DFT results

Within LDA, Sr2CuO4 (I4/mmm) is found to have a formation energy of -2.20 eV/atom.

LaYScAlO6 (I-4) was studied in PBEsol (remark: doubtful: the cell and its end members may not have kept one structure), where its enthalpy of mixing ΔH_mix from the I-42m end members LaYAl2O6 and LaYSc2O6 equals -1.909 meV atom⁻¹.

Within PBEsol, KFe2S3 (Cmcm) (remark: doubtful) is found to have a formation energy of -0.76 eV/atom.

Within HSEsol, GaAlAs2 (P3m1) is found to have a calculated widest gap in the density of states around E_F of 1.623 eV and a calculated E_gap (HOMO-LUMO) of 1.623 eV.

A (11-20)-oriented surface of NaLaO2 (sodium lanthanum oxide) (R-3m) (film thickness 5.4 Å) was studied in r2SCAN, where its calculated minimum direct band gap equals 2.280 eV.

Within PBE, a (10-10)-oriented surface of WN (tungsten mononitride) (P63mc) (film thickness 7.5 Å) is found to have a DOS within ~0.4 eV of E_F of 0.566 states/eV per atom.

Within vdW-DF-C09, the N_O defect (site 3 of 4) in ordered Mg0.25Zn0.75O (Pm) (with 12.5% nitrogen) is found to have a total magnetization of the cell of 0.986 Bohr magnetons and a highest spin moment of any atom of 0.515 Bohr magnetons.

Within PBEsol, the N_O defect (site 1 of 2) in ordered Sn0.5Si0.5O2 (C2221) (substitution level 1/16) is found to have a total magnetization of the cell of 1 Bohr magnetons and a highest spin moment of any atom of 0.564 Bohr magnetons.

The (11-20) surface of C7Si (P3m1) (5.3 Å film) was studied in PBEsol, where its γ_surf equals 0.91 J m⁻².

A sheet of SnSSe (Cm) (2 layers) was studied in HSE06@PBE (remark: doubtful), where its E_vac − E_CBM equals 5.16 eV.

Within PBE, the (001) CoCu2 surface (I4/mmm) (film thickness 16.8 Å) is found to have a work function of 4.56 eV.

A 2D form of ZrSn3Se8 (P-3m1) (number of layers: 2) was studied in r2SCAN+D3(BJ), where its ⟨d_NN⟩ equals 2.698 angstrom, its vertical height h between the lowest and highest atoms equals 9.400 angstrom and its average layer-to-layer distance equals 6.231 angstrom.

MgCdZn2O4 (Pm) was studied in PBEsol, where its CBM effective mass equals 0.17 m₀.

Within PET-OMAD-S (machine-learned potential), a 2D form of ZrTe5 (zirconium pentatelluride) is found to have a formation energy of -0.49 eV/atom.

CoCuAl3 (P3m1) was studied in MACE-MPA-0 (machine-learned potential), where its Voigt–Reuss–Hill shear modulus equals 80.11 GPa, its modulus of elasticity (Hill average) equals 200.7 GPa, its single-crystal elastic constant C11 equals 230.8 GPa, its single-crystal elastic constant C12 equals 82.47 GPa, its single-crystal elastic constant C13 equals 75.06 GPa and its single-crystal elastic constant C33 equals 295.0 GPa.

the (110) rock salt titanium carbide surface (Fm-3m) (film thickness 9.2 Å) was studied in LDA, where its DOS within ~0.2 eV of E_F equals 0.389 states/eV per atom.